Compound, Space group, System, Theory, Remark, Result
clean Si(111)-2×2 with adatoms, -, "band of the symmetric Ge-H stretch of GeH3 bonded to Si (one mode per cell) at the reacting site after the step GeH4(g) → GeH3* + H* (at an adatom and the nearest rest atom (bare Si and bare Si)), 1.5 nm² supercell", rev-vdW-DF2, the product may have lower forms, harmonic wavenumber 2036 cm-1
hydroxylated m-HfO2(-111) with 2.3 terminal and 2.3 bridging OH groups per nm², -, "band of the bend of OH bonded to two Hf (mixed with the Hf-O stretch of OH bonded to two Hf; the 5th highest in wavenumber of 5 such; one mode per cell) at the reacting site after the step (O)2HfCl2* + H2O → (O)2HfCl(OH)* + HCl (earlier: HfCl4 binds at O-H and loses Cl as HCl, then the grafted group loses Cl as HCl to another O-H), 1.3 nm² supercell", PBEsol, such values missed their lab check in r2SCAN+rVV10; the product may have lower forms, harmonic wavenumber 596 cm-1
amorphous SiO2 with 4.1 OH per nm², -, "band of the O-H stretch of OH bonded to Si (2 modes per cell) at the reacting site before the step O-H* + Hf(NEtMe)4 → O-Hf(NEtMe)3* + HNEtMe, 1.5 nm² cell", PBEsol, "such values missed their lab check in r2SCAN+rVV10; one small patch, and a learned potential made the glass", harmonic wavenumber (intensity-weighted mean) 3743 cm-1
wurtzite AlN, P63mc, "H interstitial complexed with C at the N position, charge 0, Cs symmetry, local vibrational mode: the only one, mainly a stretch of C-H", PBEsol at r²SCAN's lattice, -, harmonic wavenumber 2914 cm-1